## TiO₂ (rutile phase, 8-f.u. supercell, 6 Ti replaced with Ge), one quasi-random cell, stress-free, space group Imm2, the ideal rutile cell's axes a ≤ b, single domain at 0 K and fixed strain
DFT-PBEsol results
remark: the same calculation in r2SCAN+rVV10 missed its lab check; a very soft mode makes the permittivity uncertain along one axis; functionals disagree over twofold along one direction; undoped rutile TiO2 comes out much too soft
smallest eigenvalue of the static dielectric tensor: 18.7
median eigenvalue of the static permittivity tensor εs: 32.0
largest principal zero-frequency dielectric constant: 274

## Mg-substituted m-phase ZrO₂ (P21/c) with a Mg cation fraction of 3.12% and a compensating O-vacancy fraction of 1.56%, clamped to the polar phase's (111) plane at +3% biaxial strain, in its own lowest orientation, one quasi-random Zr31MgO63 cell
DFT-PBEsol results
remark: not checked against measurements; the polar phase is strongly distorted
ΔE vs. polar Pca21 film: -50.5 meV per formula unit

## a-InGaZnO₄ obtained at a quenching rate of 3 K ps⁻¹, O atom (bonded to 1 In and 2 Ga; 2.90 Å from the defect) at interstitial H (charge +1; as a hydroxyl; nearest metals In at 2.5 Å, In at 2.7 Å, In at 2.7 Å, Zn at 2.7 Å and Ga at 2.7 Å)
LAK on r2SCAN geometries results
remark: such values missed their lab check; a learned potential made the glass
¹⁷O quadrupolar coupling constant C_Q: 4.48 MHz

## GaN, hydrogen-arsenic pair (Hᵢ–As_{N}), net spin 1 μB at charge 0 and 0 μB at charge -1, in a metastable form at charge 0
DFT (r2SCAN) results
remark: one charge is never the lowest (negative U); such barriers missed their lab check, and real ones can be far lower
classical thermal barrier for electron capture from the 1D configuration-coordinate model, starting charge state 0: 0.07 eV
Marcus electron-capture barrier, q = 0: 0.19 eV
classical barrier for hole capture at charge state -1 (configuration-coordinate diagram): 0.72 eV
non-radiative hole-capture barrier by Marcus theory, starting from charge state -1: 0.24 eV